Formula, Space group, Case, Functional, Remark, Result
Cd4ZnTe5, Cm, -, DFT (PBEsol), -, vt (polycrystal) 1.635 km/s; ΘD (elastic) 170.7 K
Al5 Mn1 Pd4, "P4/mmm, #123", -, DFT-LDA, -, density of states within about 0.2 eV of the Fermi energy 0.457 states/eV per atom; spin polarization around the Fermi energy -31.00 %; maximum local spin moment 1.205 μB
Cl6 Cs2 K1 Mo1, "Fm3̄m, #225", -, MACE-MPA-0+D3(BJ) (machine-learned potential), -, ΔEf -1.79 eV per atom
As3 Ga4 In4 Sb5, "Cm, #8", "Se substituting for Sb (SeSb) (site 1 of 4), 10% Se-doped", DFT (PBEsol), -, theoretical gap between the highest occupied and lowest unoccupied levels 0.000 eV
Cs1 Ga1 Hg2 Se4, "I222, #23", -, HSE06 hybrid DFT, -, mean atomic volume 34.2 Å³/atom
Co1 Ge2 Pd1 Si2, "R3m, #160", -, DFT (PBEsol), -, elastic stiffness c33 180.7 GPa; elastic stiffness c44 36.28 GPa; Poisson's ratio (Hill) 0.387; polycrystalline P-wave velocity 5.292 km/s; vt (polycrystal) 2.275 km/s; ΘD (elastic) 310.0 K
Cr4 Sn1, "I4/m, #87", -, DFT (PBEsol), -, density of states within about 0.4 eV of the Fermi energy 0.750 states/eV per atom
In1 Mg2 Rh3, "P4/mmm, #123", "(110) surface plane, slab thickness = 6.6 Å", HSE06 hybrid DFT, doubtful, work function Φ 4.31 eV
Au5 Hf1, "Cmmm, #65", "(010) surface plane, slab thickness = 12.0 Å", SevenNet-l3i5 (machine-learned potential), -, E_surf 0.75 J m-2
Ca1 Cl6 Sb1 Tl1, "P312, #149", "(112̄0) surface plane, slab thickness = 3.5 Å", HSEsol, -, E_vac − E_VBM 7.22 eV
Ca3 La1 O12 Ti4, "Pm, #6", "S substituting for O (SO) (site 4 of 8), 1 out of 24", N12, -, density of states within about 0.4 eV of the Fermi energy 0.261 states/eV per atom
As1 Ge1 Y2, "Cmcm, #63", "(001) surface plane, slab thickness = 4.0 Å", HSE06 hybrid DFT, -, theoretical band gap Eg 0.38 eV
As1 In2 P1, "Pmm2, #25", "neutral antisite In on the P sublattice (InP) (site 2 of 3), 32 atoms per supercell, pure elements as reference", HSE06 hybrid DFT, doubtful: it includes the strain energy of another functional's geometry, ΔEf 2.83 eV
Sn2 Sr1 Zn2, "P2₁/m, #11", "(100) surface plane, slab thickness = 4.7 Å", HSE06 hybrid DFT, doubtful: it includes the strain energy of another functional's geometry, E_surf 0.62 J m-2
Ca1 K8 Se9, "P1, #1", near pair, DFT-LDA, doubtful: it includes the strain energy of another functional's geometry, pairwise interaction energy ΔE_int (positive = repulsive) -0.113 eV
Co3 Si1, "I4/mmm, #139", -, DFT (PBEsol), -, density of states within about 0.2 eV of the Fermi energy 1.197 states/eV per atom; mean Fermi velocity ⟨vF⟩ 2.113 10⁵ m/s; spin polarization around the Fermi energy -35.57 %; maximum local spin moment 1.254 μB
Ga1 O2 Tl1, "Ima2, #46", "(010) surface plane, slab thickness = 12.0 Å", DFT-LDA, -, electron affinity (EA) 3.03 eV
Co2 In3 Zr3, "P31m, #157", "neutral interstitial In (Inᵢ), supercell of 24 atoms", r2SCAN meta-GGA, -, max. displacement of host atoms 2.498 angstrom
Al1 Pd3 Sc2, "P3̄m1, #164", "(101̄0) surface plane, slab thickness = 3.9 Å", r2SCAN meta-GGA, -, nearest-neighbor distance averaged over all atoms 2.569 angstrom; film thickness t from the outermost nuclear positions 2.859 angstrom; shortest interatomic distance d_min 2.485 angstrom
H6 K2 Mn1, "Fm3̄m, #225", "(110) surface plane, slab thickness = 5.7 Å", HSE06 hybrid DFT, -, E_vac − E_VBM 6.35 eV
Cd5 S4 Te1, "I4̄m2, #119", "(100) surface plane, slab thickness = 6.3 Å", r2SCAN meta-GGA, -, electron affinity (EA) 3.96 eV
CsK2CdF5, Immm, "neutral F vacancy (next to 1 Cd), 36-atom cell", HSE06 hybrid DFT, -, theoretical largest gap near EF 4.084 eV; theoretical gap between the highest occupied and lowest unoccupied levels 1.312 eV; total magnetic moment per cell 1 μB; maximum local spin moment 0.125 μB
Ag4 Sc1 Y1, "Cmmm, #65", -, rev-vdW-DF2, -, density of states within about 0.2 eV of the Fermi energy 0.433 states/eV per atom
Al1 Cs1 H2, "Cmcm, #63", -, PET-OMat-S+D3(BJ) (machine-learned potential), -, min. optical phonon freq. at Γ (imag. as negative) 53.13 cm-1